Simulation summary

We ran r²SCAN ΔSCF on an In atom (neighbours O at 2.05, 2.10, 2.14, 2.25 and 2.29 Å; H at 1.97 Å; nearest metal Ga at 2.96 Å; 1.97 Å from the defect) at an O vacancy holding two H (charge 0; as two H on metals; the missing O was bonded to 3 In and 1 Zn; nearest metals Zn at 1.9 Å, In at 2.2 Å, In at 2.2 Å, In at 2.3 Å and Ga at 3.1 Å) in a-InGaZnO4 model prepared by cooling at 3 K/ps (remark: not checked against measurements; a learned potential made the glass) and found that its indium 3d core-level binding energy minus its mean value in the film without defects is -0.33 eV. When an In atom (bonded to 5 O at 2.10 to 2.20 Å; 6.7 Å into the amorphous InGa3Zn2O8 from the interface) in a stack of amorphous Al2O3 film on amorphous InGa3Zn2O8 is calculated with PBEsol ΔSCF on HSE06 geometries (remark: atoms' shifts narrowly missed their lab check; one small model of the interface), the In 3d binding energy shift relative to the average inside the amorphous InGa3Zn2O8 is 0.07 eV, the initial-state contribution to the In 3d core-level shift relative to the mean line inside the amorphous InGa3Zn2O8 is 0.04 eV and the final-state part of the In 3d CLS (vs. a-InGa3Zn2O8 interior mean) is 0.03 eV. We ran LAK ΔSCF on r²SCAN geometries on the nearest metal to an H on metal at an O vacancy holding one H (charge -1; with two electrons trapped on metals) in amorphous In-Ga-Zn oxide (In:Ga:Zn = 4:1:1) (remark: not checked against measurements; a learned potential made the glass; without the cell's charged background, about 0.2 eV higher per unit of positive charge; most sites may ionize in a larger cell; some sites include a lasting rearrangement of the glass; most sites are probably less stable than at charge +1) and found that its In 3d XPS binding-energy shift from the element's average in the defect-free film (mean over 4 In-occupied sites) is 0.03 eV, its minimum In 3d core-level shift (CLS) across 4 In sites, referenced to the mean In binding energy in the defect-free film is -0.25 eV and its In 3d chemical shift with respect to the average In 3d binding energy in the defect-free film, highest of 4 sites where that atom is indium is 0.22 eV. When an In atom (bonded to 6 O at 2.09 to 2.42 Å; 6.1 Å into the amorphous InGaZnO4 from the interface) in a stack of amorphous InGaZnO4 with an amorphous SiO2 overlayer (model #2) is calculated with HSE06 ΔSCF (remark: atoms' shifts narrowly missed their lab check; one small model of the interface), the In 3d binding energy shift relative to the average inside the amorphous InGaZnO4 is 0.44 eV. When an In atom (neighbours O at 2.04, 2.12, 2.23 and 2.28 Å; H at 1.86 Å; nearest metal Zn at 3.09 Å; 1.86 Å from the defect) at an O vacancy holding two H (charge 0; as two H on metals; the missing O was bonded to 3 In and 1 Zn; nearest metals In at 1.9 Å, In at 2.5 Å, In at 2.5 Å, Zn at 2.6 Å and In at 3.6 Å) in a-In–Ga–Zn–O with cation ratio In:Ga:Zn = 5:1:3 is calculated with r²SCAN ΔSCF (remark: not checked against measurements; a learned potential made the glass), the indium 3d core-level binding energy minus its mean value in the film without defects is 0.30 eV. When an In atom (with a share of the trapped electrons; neighbours O at 2.12, 2.16, 2.23, 2.29 and 2.41 Å; nearest metal In at 2.87 Å; 3.69 Å from the defect) at interstitial H (charge -1; as a hydroxyl; nearest metals Ga at 2.6 Å, In at 2.6 Å, Ga at 2.6 Å, In at 2.7 Å and Ga at 3.1 Å) in amorphous In-Ga-Zn oxide (In:Ga:Zn = 2:2:1) is calculated with LAK ΔSCF on r²SCAN geometries (remark: not checked against measurements; a learned potential made the glass; it may ionize in a larger cell; metals trap two of the electrons, and in HSE06 such forms are almost never as stable as charge +1; without the cell's charged background, about 0.2 eV higher per unit of positive charge), the indium 3d core-level binding energy minus its mean value in the film without defects is -0.12 eV. When the metal atom (of those within 4 Å) whose 1s level changes most at interstitial H (charge +1) in a-In–Ga–Zn–O with cation ratio In:Ga:Zn = 10:1:1 is calculated with LAK ΔSCF on r²SCAN geometries (remark: not checked against measurements; a learned potential made the glass; without the cell's charged background, about 0.2 eV higher per unit of positive charge; some sites aren't minima in HSE06; some sites include a lasting rearrangement of the glass), the In 3d XPS binding-energy shift from the element's average in the defect-free film (mean over 10 In-occupied sites) is 0.19 eV, the minimum In 3d core-level shift (CLS) across 10 In sites, referenced to the mean In binding energy in the defect-free film is -0.31 eV, the In 3d chemical shift with respect to the average In 3d binding energy in the defect-free film, highest of 10 sites where that atom is indium is 0.59 eV, the avg. ΔBE(In 3d) (3 sites bonded to 5 O, vs. mean In BE of the defect-free film) is 0.33 eV and the avg. ΔBE(In 3d) (6 sites bonded to 6 O, vs. mean In BE of the defect-free film) is 0.11 eV. We ran r²SCAN ΔSCF on an In atom (with a share of the trapped electrons; neighbours O at 2.13, 2.14 and 2.25 Å; nearest metal In at 2.82 Å; 4.56 Å from the defect) at interstitial H (charge -1; as a hydroxyl; nearest metals Zn at 2.4 Å, Ga at 2.5 Å, In at 2.7 Å, In at 2.7 Å and In at 2.7 Å) in a-In–Ga–Zn–O with cation ratio In:Ga:Zn = 2:1:3 (remark: not checked against measurements; a learned potential made the glass; metals trap two of the electrons, and in HSE06 such forms are almost never as stable as charge +1; includes a lasting rearrangement of the glass; without the cell's charged background, about 0.2 eV higher per unit of positive charge) and found that its indium 3d core-level binding energy minus its mean value in the film without defects is 0.17 eV. When an In atom (with a share of the trapped electrons; neighbours O at 2.18, 2.25, 2.25 and 2.26 Å; nearest metal In at 3.08 Å; 1.91 Å from the defect) at an O vacancy holding one H (charge -1; as H on metal; the missing O was bonded to 3 In; nearest metals In at 1.8 Å, In at 1.9 Å, In at 2.2 Å, In at 3.5 Å and In at 3.5 Å) in amorphous form of In2O3 is calculated with HSE06 ΔSCF on r²SCAN geometries (remark: not checked against measurements; a learned potential made the glass; it may ionize in a larger cell; metals trap two of the electrons, and in HSE06 such forms are almost never as stable as charge +1; without the cell's charged background, about 0.2 eV higher per unit of positive charge), the indium 3d core-level binding energy minus its mean value in the film without defects is -0.59 eV. When an In atom (with a share of the trapped electrons; neighbours O at 2.07, 2.27, 2.28 and 2.32 Å; nearest metal Zn at 2.56 Å; 1.97 Å from the defect) at an O vacancy holding one H (charge -1; as H on metal; the missing O was bonded to 1 In and 2 Zn; nearest metals Zn at 1.6 Å, Zn at 1.9 Å, In at 2.0 Å, Zn at 3.0 Å and Zn at 3.1 Å) in a-In–Ga–Zn–O with cation ratio In:Ga:Zn = 1:1:2 is calculated with LAK ΔSCF on r²SCAN geometries (remark: not checked against measurements; a learned potential made the glass; it may ionize in a larger cell; metals trap two of the electrons, and in HSE06 such forms are almost never as stable as charge +1; without the cell's charged background, about 0.2 eV higher per unit of positive charge), the indium 3d core-level binding energy minus its mean value in the film without defects is -0.74 eV. When an In atom (bonded to 4 O at 2.07 to 2.25 Å; 2.3 Å from the defect's centre; 5.9 Å into the amorphous InGaZnO4 from the interface) at an O vacancy (charge +2; 6.4 Å into the amorphous InGaZnO4 from the interface) in a stack of amorphous Al2O3 film on amorphous InGaZnO4 is calculated with HSE06 ΔSCF (remark: atoms' shifts narrowly missed their lab check; one small model of the interface; includes a wider rearrangement of the stack; atoms move off their sites; the defect has rebonded away from its first site), the In 3d BE shift vs. the same atom without the defect is 0.93 eV. When an In atom (with a share of the trapped electrons; neighbours O at 2.09, 2.22, 2.28 and 2.34 Å; nearest metal In at 2.88 Å; 2.95 Å from the defect) at interstitial H (charge -1; as a hydroxyl; nearest metals Zn at 2.3 Å, Zn at 2.3 Å, Zn at 2.4 Å, Zn at 2.5 Å and Zn at 2.7 Å) in amorphous In-Zn oxide (In:Zn = 1:3) is calculated with HSE06 ΔSCF on r²SCAN geometries (remark: not checked against measurements; a learned potential made the glass; it may ionize in a larger cell; metals trap two of the electrons, and in HSE06 such forms are almost never as stable as charge +1; includes a lasting rearrangement of the glass; without the cell's charged background, about 0.2 eV higher per unit of positive charge), the indium 3d core-level binding energy minus its mean value in the film without defects is -0.27 eV. When an In atom (neighbours O at 2.12, 2.13, 2.19, 2.31 and 2.59 Å; H at 1.82 Å; nearest metal In at 3.19 Å; 1.82 Å from the defect) at an O vacancy holding two H (charge 0; as two H on metals; the missing O was bonded to 4 In; nearest metals In at 2.1 Å, In at 2.2 Å, In at 2.7 Å, In at 3.0 Å and In at 3.5 Å) in amorphous In-Zn mixed oxide with a molar In-to-Zn ratio of 2:1 is calculated with HSE06 ΔSCF on r²SCAN geometries (remark: not checked against measurements; a learned potential made the glass; the structure isn't a minimum in HSE06), the indium 3d core-level binding energy minus its mean value in the film without defects is 0.12 eV. We ran r²SCAN ΔSCF on silicon substituting for gallium in CuAu-I ordered InGaAs2 (In and Ga in alternate (001) planes (the real alloy is mostly random), charge +1, atom: In with 4 As at 2.62 to 2.66 Å, 4.2 Å from the defect) (remark: such values missed their lab check, which had only other elements; one k-point can split like atoms by about 0.3 eV) and found that its In 3d core-level binding energy shift from the defect-free crystal is 0.25 eV, its In 3d initial-state CLS vs. defect-free bulk is 0.26 eV and its final-state contribution to the In 3d core-level shift relative to the perfect crystal is -0.01 eV. We ran r²SCAN ΔSCF on an In atom (with a share of the trapped electrons; neighbours O at 2.05, 2.19, 2.28 and 2.57 Å; nearest metal Ga at 2.56 Å; 3.24 Å from the defect) at interstitial H (charge -1; as a hydroxyl; nearest metals In at 2.7 Å, In at 2.7 Å, In at 2.7 Å, Ga at 2.8 Å and In at 3.2 Å) in amorphous In-Ga oxide (In:Ga = 3:1) (remark: not checked against measurements; a learned potential made the glass; metals trap two of the electrons, and in HSE06 such forms are almost never as stable as charge +1; includes a lasting rearrangement of the glass; without the cell's charged background, about 0.2 eV higher per unit of positive charge) and found that its indium 3d core-level binding energy minus its mean value in the film without defects is -0.32 eV. When the nearest metal to an H on metal at interstitial H (charge -1) in a-In–Ga–Zn–O with cation ratio In:Ga:Zn = 3:2:1 is calculated with r²SCAN ΔSCF (remark: not checked against measurements; a learned potential made the glass; without the cell's charged background, about 0.2 eV higher per unit of positive charge; some sites aren't minima in HSE06; most sites probably have a lower form), the In 3d XPS binding-energy shift from the element's average in the defect-free film (mean over 4 In-occupied sites) is -0.28 eV, the minimum In 3d core-level shift (CLS) across 4 In sites, referenced to the mean In binding energy in the defect-free film is -0.44 eV and the In 3d chemical shift with respect to the average In 3d binding energy in the defect-free film, highest of 4 sites where that atom is indium is 0.05 eV.